{"compound": "Au4 Ti1", "space_group": "I4/m", "system": "+3% [110] uniaxial strain", "method": "LAK", "density of states within about 0.2 eV of the Fermi level [states/eV per atom]": 0.554}
{"compound": "Ge4 Nb1 Ni4 W3", "space_group": "Pm", "system": "ε_biax = +0.75% in the (001) plane", "method": "r2SCAN", "lattice constant a [Å]": 6.293, "lattice constant b [Å]": 3.655, "lattice constant c [Å]": 7.139, "density [g/cm³]": 11.83, "mean distance to the nearest neighbour [Å]": 2.423, "shortest distance from Ni to its first shell of neighbours [Å]": 2.298}
{"compound": "Pt3 V1", "space_group": "Pmmn", "system": "lattice fixed to that of NbPt3", "method": "r2SCAN", "density of states within about 0.2 eV of the Fermi level [states/eV per atom]": 0.888}
{"compound": "Ti3PtS8", "space_group": "R-3m", "system": "+1.5% biaxial strain in the (0001) plane", "method": "HSE06+D3", "strain normal to the (0001) plane [%]": -0.798}